EAM (force field) gives the (11-20) surface of hcp Cu (space group P63/mmc) (6.4 Å film) a surface formation energy of 2.09 J m-2. Experimentally, Cu (Fm-3m) has a mean surface energy of 1.65 J/m² (solid-vapour). GGA-PBE gives the (100) surface of Ge$_{2}$PtZr (space group Pmn2$_{1}$) (8.2 Å film) (remark: doubtful: it includes the strain energy of another functional's geometry) a surface formation energy of 1.10 J m-2. GGA-PBEsol predicts that the (11-20) surface of millerite (NiS) (space group R3m) (9.4 Å film) has a surface formation energy of 0.82 J m-2. GGA-PBEsol gives the (010) surface of nisbite (nickel diantimonide) (12.6 Å film) a surface formation energy of 0.98 J m-2.